AgLiO4Sr2 [P4/mmm, No. 123]; HSEsol; theoretical direct gap Eg,dir 2.489 eV; shear modulus (VRH average) 54.19 GPa; VRH-averaged elastic modulus E 138.1 GPa; elastic constant C11 260.3 GPa; elastic constant C12 46.33 GPa; elastic constant C13 34.98 GPa
Y2In3Ga3N8 [P3m1]; PBEsol; theoretical direct gap Eg,dir 0.576 eV
GeSH2 [Cm]; optB86b-vdW; theoretical direct gap Eg,dir 2.666 eV
ordered Mg0.5Zn0.5S0.75Te0.25 [P3m1, No. 156]; HSE06; theoretical direct gap Eg,dir 1.143 eV
In2Al3P3Sb2 [R3m]; B3LYP; theoretical direct gap Eg,dir 0.833 eV
ordered CdPbSe0.5Te1.5 [R3m, No. 160], on the lattice of Cd2Hg2SeTe3; PBEsol0+SOC; theoretical direct gap Eg,dir 1.819 eV
Ca2CdH6 [Fm-3m, No. 225]; evGW0@r2SCAN; theoretical direct gap Eg,dir 2.265 eV
ordered Cd0.5Zn0.5Se0.5Te0.5 [P3m1, No. 156], -1.5% biaxial strain in the (0001) plane; HSE06; theoretical direct gap Eg,dir 1.021 eV; strain energy Es 3.607 meV/atom; mean in-plane stress σ∥ (positive = tensile) -1.353 GPa
10H-ZnS [P63mc]; GLLB-SC; theoretical direct gap Eg,dir 3.661 eV [experiment: ZnS (β, zincblende, F-43m): band gap 3.84 eV]
Br4Cl2Rb2Zr [C2/m, No. 12], -2% uniaxial strain along [010]; HSE06; theoretical direct gap Eg,dir 3.995 eV
ordered AgScSe0.5S0.5Te [P1, No. 1], on the lattice of Ag2In2SeSTe2; LDA; theoretical direct gap Eg,dir 1.660 eV
BeHgS3Zn [Imm2, No. 44]; HSE12s; theoretical direct gap Eg,dir 2.423 eV
Ba4CaSe5 [R-3m], +2.25% shear strain between [0001] and [1-100]; r2SCAN; theoretical direct gap Eg,dir 2.621 eV
SeSr3Te2 [P-3m1, No. 164], on the lattice of Ba3SeTe2; PBE0; theoretical direct gap Eg,dir 3.405 eV
O4Sc2Sr [Ama2, No. 40], +0.5% biaxial strain in the (010) plane; HSE06; theoretical direct gap Eg,dir 5.030 eV
GaO4V [C2/m, No. 12], on the lattice of AlVO4; evGW0@r2SCAN; theoretical direct gap Eg,dir 4.658 eV